{"formula": "Se vacancy with added 2 H near the interface of amorphous HfO2 on monolayer WSe2", "case": "1.6 Å into the monolayer WSe2 from interface 1", "xc": "HSE06+D3(BJ)", "remark": "one site in one model", "net spin moment (charge state +1) [μB]": 1, "largest Hirshfeld spin of one atom, on W (charge state +1) [μB]": 0.74}
{"formula": "isolated neutral Xe–W diatomic system", "case": "lowest electronic state found, relative to the separate atoms", "xc": "scalar-relativistic PBE0", "remark": "not checked against measurements; lacks spin-orbit coupling, which matters here", "interaction energy (1.2 Å apart) [eV]": 141.3, "interaction energy (1.3 Å apart) [eV]": 96.51, "interaction energy (1.4 Å apart) [eV]": 65.90, "interaction energy (1.5 Å apart) [eV]": 44.68, "interaction energy (1.6 Å apart) [eV]": 30.28, "interaction energy (1.8 Å apart) [eV]": 13.95}
{"formula": "the reaction Mo((CH3)3CN)2(N(CH3)2)2* + H* → Mo((CH3)3CN)2(N(CH3)2)* + HN(CH3)2* on Mo(110)", "xc": "optB88-vdW//rev-vdW-DF2", "remark": "this method puts whole depositions too far uphill", "reaction energy (each species adsorbed separately) [eV]": -0.25}
{"formula": "CaF2-type NiSi2", "case": "Hf on the Ni site", "xc": "r2SCAN meta-GGA", "remark": "not checked against measurements", "lowest principal value of the elastic dipole (positive if it expands the crystal) [eV]": 22.5, "middle principal value of the elastic dipole (positive if it expands the crystal) [eV]": 24.0, "highest principal value of the elastic dipole (positive if it expands the crystal) [eV]": 24.0}
{"formula": "substitutional N at the O site in amorphous InGaZnO4 quenched at 270 K/ps", "case": "at an O site originally bonded to Zn at 1.89 Å, Zn at 1.95 Å, Zn at 2.10 Å, In at 2.17 Å", "xc": "HSE06 hybrid DFT", "remark": "a learned potential made the glass; not checked against measurements, and a related check on crystals missed; a single hole may be bound too weakly; one site in one model", "effective correlation energy U [eV]": -0.45}
{"formula": "an adlayer of atomic O on Si/Ti-terminated C54-TiSi2(131) (axes a < b < c)", "case": "1.11 nm² cell", "xc": "optB88-vdW//rev-vdW-DF2", "remark": "not checked against measurements; the surface itself rearranges; lies above a mixture of thinner and denser layers in rev-vdW-DF2", "mean formation energy per adsorbate (13.6 per nm², against O2(g)) [eV]": -3.98}
{"formula": "Si4O5N2 on (001) silicon", "case": "Si dangling bond (backed by three Si, a model of the Pb1 centre) near the interface, 1.0 Å into the Si from interface 2, total charge +1, reaction: Si-H + H in a bond of the channel → bare Si + H2", "xc": "r2SCAN meta-GGA", "remark": "one path at one site in one model; the H2 is bound to the site; the reactants have a lower arrangement; only H's modes are counted; the same calculation in HSE06 missed its lab check", "zero-point correction to the forward barrier (with hydrogen) [eV]": -0.076, "zero-point correction to the forward barrier (with deuterium) [eV]": -0.054, "zero-point correction to the reverse barrier (with hydrogen) [eV]": -0.067, "zero-point correction to the reverse barrier (with deuterium) [eV]": -0.047, "zero-point correction to the reaction energy (with hydrogen) [eV]": -0.009, "zero-point correction to the reaction energy (with deuterium) [eV]": -0.006}
{"formula": "Ag", "sg": "Fm-3m, cubic", "case": "Zr at a substitutional site", "xc": "RPBE + defect scattering theory", "residual resistivity in the dilute limit [μΩ cm per at.%]": 13.1}
{"formula": "one Mn atom on free-standing monolayer 1H-WS2 with a vacancy of one W and three of its S neighbours (cut from the upper face)", "xc": "rev-vdW-DF2 on r2SCAN+rVV10 geometries", "remark": "the same calculation in r2SCAN+rVV10 missed its lab check", "binding energy (at its deepest site, against the free atom, positive if bound) [eV]": 4.88, "energy relative to an adatom on the pristine sheet (at its deepest site) [eV]": -4.44}
{"formula": "isolated neutral P–Ir diatomic system", "case": "lowest electronic state found, classical scattering by the repulsive part of the potential, by centre-of-mass energy", "xc": "scalar-relativistic ωB97M-V", "remark": "not checked against measurements", "momentum-transfer cross section (at 100 eV) [Å²]": 3.91, "momentum-transfer cross section (at 300 eV) [Å²]": 2.50, "momentum-transfer cross section (at 1000 eV) [Å²]": 1.33, "momentum-transfer cross section (at 3000 eV) [Å²]": 0.681}
{"formula": "gas-phase electron-impact dissociative ionization TaH2F + e⁻ → H⁺ + TaHF + 2e⁻", "xc": "CCSD(T)//ωB97X-D3(BJ)", "remark": "not checked against measurements; a ground state's spin is unsure", "thermochemical threshold energy at 0 K [eV]": 16.90}
{"formula": "clean monoclinic HfO2(-111) surface", "case": "C atom (bonded to H and 2 O, and to O of the surface) of intact adsorbed HCOOH, coverage 0.76 per nm²", "xc": "r2SCAN ΔSCF on r2SCAN+rVV10 geometries", "remark": "not checked against measurements; at best metastable, as a reacted form is lower", "core-level C 1s binding-energy shift (relative to C bonded to H and 2 O in gaseous HCOOH) [eV]": -1.38, "initial-state part of the C 1s shift (relative to C bonded to H and 2 O in gaseous HCOOH) [eV]": 0.86, "final-state (screening) part of the C 1s shift (relative to C bonded to H and 2 O in gaseous HCOOH) [eV]": -2.24}